cubic Y2O3 (space group Ia-3), vacancy-zirconium pair (V_O–Zr_Y), charge 0, spin 1/2, on the Y site with 6 O at a mean 2.28 Å, about C1 symmetry, nucleus: Y with 5 O at 2.26 to 2.32 Å, 3.75 Å from the atom with the most spin | hybrid DFT (HSE06) (remark: the isotropic part lacks core polarization) | ⁸⁹Y isotropic hyperfine coupling constant: -62.6 MHz | anisotropic ⁸⁹Y hyperfine parameter b (A∥ = a + 2b): -3.51 MHz